According to rev-vdW-DF2, CH2CH2OH adsorbed on Ru(0001) with a precoverage of 4.9 C2H5 nm⁻² (1.02 nm² of surface per periodic cell) (remark: the layer has a lower arrangement that the search missed; the search may have missed a lower arrangement of the layer) has a d(C_ads–Ru_surf), shortest of 2.18 Å, a d(O_ads–Ru_surf), shortest of 2.23 Å, a d_max(C-H) within the adsorbate of 1.11 Å, an adsorbate C–C bond length of 1.51 Å, a C-O bond length of the adsorbed species of 1.47 Å and an O-H bond length of the adsorbed species of 0.98 Å.
According to rev-vdW-DF2, Al/Ru-terminated RuAl(110) with adsorbed CHCCHCC has a d(C_ads–Ru_surf), shortest of 1.98 Å, a d(C_ads–Al_surf), shortest of 2.14 Å, a longest C–C bond in the adsorbed species of 1.45 Å and a C-H bond length of the adsorbed species of 1.10 Å.